Calculated properties

Task: estimate the DFT-PBE result for CrMoNaS4 [P2/m, No. 10] (remark: doubtful).
Answer: atomic volume 20.0 Å³ per atom